First-principles data

A Cl-on-O substitution (ClO) in strontium gallium oxide Sr3Ga4O9 (P-1, No. 2) (site 2i at 0.3 0.64 0.91, in the growth that favours it most) was studied in r²SCAN with HSE06 band edges, where its formation energy with Fermi level in mid gap equals 0.64 eV.
Within r²SCAN with HSE06 band edges, interstitial Zn (Zn_i) in calcium zinc oxide CaZnO2 (Pna21, No. 33) (in the growth that favours it most) is found to have a formation energy with Fermi level in mid gap of 0.74 eV.
Within r²SCAN with HSE06 band edges, Nb on Mo's site in K5Na3Mo4O16 (P1) (site 1a at 0.01 1.01 0.72, in the growth that favours it most) (remark: further charges may be stable) is found to have a formation energy with Fermi level in mid gap of 1.28 eV.
Within r²SCAN with HSE06 band edges, La on Ba's site in BaTi2F10 (C2/c) (in the growth that favours it most) (remark: further charges may be stable; Its formation energy is below zero at every Fermi level, so either the crystal takes up this defect in bulk, or a competing phase that would limit it isn't listed) is found to have a formation energy with Fermi level in mid gap of -1.60 eV.
A La-on-Ba substitution (LaBa) in walstromite (BaCa2O9Si3) (in the growth that favours it most) was studied in r²SCAN with HSE06 band edges (remark: further charges may be stable), where its formation energy with Fermi level in mid gap equals -0.19 eV.
Within r²SCAN with HSE06 band edges, Al on Sn's site in ZnSnF6 (R-3) (in the growth that favours it most) (remark: further charges may be stable) is found to have a formation energy with Fermi level in mid gap of 0.69 eV.
Interstitial Ba (Ba_i) in NASICON-type BaO24P6Zr4 (in the growth that favours it most) was studied in r²SCAN with HSE06 band edges (remark: further charges may be stable), where its formation energy with Fermi level in mid gap equals -1.28 eV.
Within r²SCAN with HSE06 band edges, a Mn-on-Nd substitution (MnNd) in Bi2BrNdO4 (P4/mmm, No. 123) (in the growth that favours it most) (remark: further charges may be stable) is found to have a formation energy with Fermi level in mid gap of 1.23 eV.
A Gd-on-Sn substitution (GdSn) in ordered Sn0.125Ge0.875Te (R3m, No. 160) (in the growth that favours it most) was studied in r²SCAN+rVV10 with HSE06 band edges (remark: further charges may be stable), where its formation energy with Fermi level in mid gap equals 1.10 eV.
Within r²SCAN with HSE06 band edges, Al on Ti's site in Sm2Ti2O5S2 (I4/mmm) (in the growth that favours it most) is found to have a formation energy with Fermi level in mid gap of 0.57 eV.
A Ti-on-Nb substitution (TiNb) in lithium tantalum niobium oxide Li4TaNb3O12 (R3, No. 146) (site 3a at 0 0 0.86, in the growth that favours it most) was studied in r²SCAN with HSE06 band edges, where its formation energy with Fermi level in mid gap equals 0.51 eV.
Within r²SCAN with HSE06 band edges, a Pb-on-Bi substitution (Pb_Bi) in orthorhombic BiO4V (in the growth that favours it most) is found to have a formation energy with Fermi level in mid gap of 0.34 eV.
Within r²SCAN with HSE06 band edges, a W-on-Ta substitution (WTa) in silver tantalum oxide AgTaO3 (R-3c, No. 167) (in equilibrium with the phases into which the crystal would decompose) (remark: further charges may be stable) is found to have a formation energy with Fermi level in mid gap of 0.44 eV.
A Mn-on-Cu substitution (MnCu) in AgCuHgSe4Si (I-4, No. 82) (in the growth that favours it most) was studied in r²SCAN with HSE06 band edges (remark: further charges may be stable), where its formation energy with Fermi level in mid gap equals 0.02 eV.
A K-on-Ba substitution (KBa) in barium strontium oxide Ba2SrO3 (Immm, No. 71) (in the growth that favours it most) was studied in r²SCAN with HSE06 band edges, where its formation energy with Fermi level in mid gap equals -0.65 eV.
Within r²SCAN with HSE06 band edges, Cl on O's site in TiGeO4 (P21/c) (site 4e at 0.35 0.7 0.66, in the growth that favours it most) (remark: further charges may be stable) is found to have a formation energy with Fermi level in mid gap of 1.46 eV.
Within r²SCAN with HSE06 band edges, an O-on-F antisite defect (OF) in tetragonal FOY (P4/nmm, No. 129) (in the growth that favours it most) is found to have a formation energy with Fermi level in mid gap of -0.85 eV.
A Mn-on-Ga substitution (MnGa) in luzonite Ga0.75Al0.25As (P-43m, No. 215) (in the growth that favours it most) was studied in r²SCAN with HSE06 band edges, where its formation energy with Fermi level in mid gap equals 0.59 eV.
Within r²SCAN with HSE06 band edges, a F-on-O substitution (FO) in Cl2Hg2O2Sr (P21/c, No. 14) (site 4e at 0.33 0.08 1.0, in equilibrium with the phases into which the crystal would decompose) is found to have a formation energy with Fermi level in mid gap of 0.99 eV.
Within r²SCAN+rVV10 with HSE06 band edges, the Se vacancy (VSe) in As2Se2Te (C2/m, No. 12) (site 4i at 0.14 0 0.97, in the growth that favours it most) (remark: further charges may be stable) is found to have a formation energy with Fermi level in mid gap of 1.18 eV.
Within r²SCAN with HSE06 band edges, a vanadium-on-Y substitution in BiO8P2Y (I-4m2, No. 119) (in the growth that favours it most) (remark: further charges may be stable) is found to have a formation energy with Fermi level in mid gap of 1.40 eV.
A Cr-on-Sn substitution (CrSn) in NASICON-type NaO12P3Sn2 (R-3c, No. 167) (in the growth that favours it most) was studied in r²SCAN with HSE06 band edges, where its formation energy with Fermi level in mid gap equals 0.39 eV.
Within r²SCAN+rVV10 with HSE06 band edges, an As-on-Se substitution (AsSe) in La4N2Se3 (C2/c, No. 15) (site 8f at 0.12 0.13 0.54, in the growth that favours it most) is found to have a formation energy with Fermi level in mid gap of 1.06 eV.
Within r²SCAN with HSE06 band edges, interstitial O in LiTaO3 (Pnma) (in the growth that favours it most) (remark: further charges may be stable) is found to have a formation energy with Fermi level in mid gap of 3.05 eV.